DFT results

[HSE06+rVV10 on r²SCAN+rVV10 geometries] single Pb atom on freestanding 1H-phase MoSe₂ monolayer with both Se atoms removed from each of two neighbouring columns (remark: not checked against measurements; leaving the opening costs more): through-plane migration barrier across the sheet from the landing site = 1.37 eV
[rev-vdW-DF2 on r²SCAN+rVV10 geometries] H (one atom) on suspended graphene containing a divacancy (remark: r2SCAN+rVV10 missed the one such barrier measured; a trap on the path costs more to leave; only between two bound sites, not for getting free; leaving the opening costs more; partly strain, at r2SCAN+rVV10's lattice constant): through-sheet diffusion barrier measured from the landing position = 0.16 eV
[rev-vdW-DF2 on r²SCAN+rVV10 geometries] one Cd atom on free-standing monolayer 1H-WSe2 with two neighbouring Se vacancies in the upper face (remark: not checked against measurements; assumes that the spin changes freely): permeation barrier through the sheet from the upper side, relative to the adsorption site where the atom lands = 4.00 eV, bottom-to-top penetration barrier (Eb) from the as-landed adsorbed state = 4.18 eV
[RPBE-D3(0) on r²SCAN+rVV10 geometries] one N atom on free-standing graphene with a divacancy whose 4 rim atoms each carry one H (remark: r2SCAN+rVV10 missed the one such barrier measured; an electronic state is unsure; a trap on the path costs more to leave; assumes that the spin changes freely; partly strain, at r2SCAN+rVV10's lattice constant): through-sheet diffusion barrier measured from the landing position = 1.37 eV
[r²SCAN+rVV10] one Pb atom on free-standing monolayer 1T-PtSe2 with two Se vacancies, one in each face and as close as they can be (remark: not checked against measurements; leaving the opening costs more): through-plane migration barrier across the sheet from the landing site = 1.31 eV
[rev-vdW-DF2 on r²SCAN+rVV10 geometries] one V atom on a free-standing 1H-WSe₂ monolayer with an Se tetravacancy, two adjacent sites vacant in both the top and bottom faces (remark: not checked against measurements; leaving the opening costs more): through-plane migration barrier across the sheet from the landing site = 1.02 eV
[RPBE-D3(0) on r²SCAN+rVV10 geometries] one Si atom on free-standing monolayer 1H-WS2 with one S vacancy in the upper face (remark: r2SCAN+rVV10 missed the one such barrier measured; bonds of the sheet break open; the atom probably desorbs more easily than it passes; assumes that the spin changes freely; partly strain, at r2SCAN+rVV10's lattice constant): Eb (from above, from the landing site) = 4.35 eV, barrier for passage through the layer for an atom arriving from below, measured from where it lands = 2.26 eV
[rev-vdW-DF2 on r²SCAN+rVV10 geometries] lone H atom on freestanding monolayer h-BN hosting a 21.8° tilt boundary of 5–7 rings with homonuclear B–B bonds, side-asymmetric relaxed defect, upper side defined by convention (remark: r2SCAN+rVV10 missed the one such barrier measured; the atom probably desorbs more easily than it passes; partly strain, at r2SCAN+rVV10's lattice constant): Eb (from above, from the landing site) = 1.60 eV, barrier for passage through the layer for an atom arriving from below, measured from where it lands = 1.17 eV
[rev-vdW-DF2 on r²SCAN+rVV10 geometries] one Si atom on free-standing graphene with a single C vacancy whose 3 rim atoms are replaced by N (remark: r2SCAN+rVV10 missed the one such barrier measured; only between two bound sites, not for getting free; leaving the opening costs more; partly strain, at r2SCAN+rVV10's lattice constant): through-sheet diffusion barrier measured from the landing position = 3.50 eV
[rev-vdW-DF2 on r²SCAN+rVV10 geometries] Cs single atom + V_Se(top) + V_Se(bottom), nearest pair, in free-standing 1T-PtSe₂ monolayer (remark: not checked against measurements): through-plane migration barrier across the sheet from the landing site = 3.55 eV
[HSE06+rVV10 on r²SCAN+rVV10 geometries] one Hf atom on free-standing monolayer 1T-HfSe2 with one Se vacancy in the upper face (remark: not checked against measurements; may not be converged; a trap on the path costs more to leave): permeation barrier through the sheet from the upper side, relative to the adsorption site where the atom lands = 1.78 eV, bottom-to-top penetration barrier (Eb) from the as-landed adsorbed state = 1.94 eV
[HSE06+rVV10 on r²SCAN+rVV10 geometries] isolated Hf atom on substrate-free single-layer h-BN with a 21.8° misorientation tilt boundary of pentagons and heptagons having homonuclear N-N bonds (remark: not checked against measurements; a trap on the path costs more to leave; from below, a trap on the path costs more to leave; the highest hop lies on one face, not in the crossing; assumes that the spin changes freely): permeation barrier through the sheet from the upper side, relative to the adsorption site where the atom lands = 0.60 eV, bottom-to-top penetration barrier (Eb) from the as-landed adsorbed state = 0.66 eV
[RPBE on r²SCAN+rVV10 geometries] single Cs atom on free-standing 1H-MoS₂ monolayer with a double O_S substitution at one S column (remark: not checked against measurements): through-plane migration barrier across the sheet from the landing site = 12.93 eV
[rev-vdW-DF2 on r²SCAN+rVV10 geometries] one Ca atom on free-standing monolayer 1H-MoS2 with three empty S columns about one ring (remark: not checked against measurements): through-plane migration barrier across the sheet from the landing site = 3.09 eV
[r²SCAN+rVV10] single Re atom on freestanding monolayer 1H-WS₂ with one W and its six coordinating S atoms removed (remark: not checked against measurements; the empty opening is metastable; the atom falls into the opening, which then holds it; leaving the opening costs more): through-plane migration barrier across the sheet from the landing site = 0.00 eV
[RPBE on r²SCAN+rVV10 geometries] single Sc atom on free-standing monolayer 1H-MoSe₂ with one Se of the top layer substituted by O (remark: not checked against measurements; a trap on the path costs more to leave; from below, a trap on the path costs more to leave): permeation barrier through the sheet from the upper side, relative to the adsorption site where the atom lands = 2.34 eV, bottom-to-top penetration barrier (Eb) from the as-landed adsorbed state = 1.11 eV